DFT results

Crystal  Method  Remark  Thermochemical onset at 0 K [eV]
CoClBr⁺ + Cl + 2e⁻ channel in electron ionization of gaseous CoCl2Br  r2SCAN-D4//ωB97X-D3(BJ)  not checked against measurements  12.30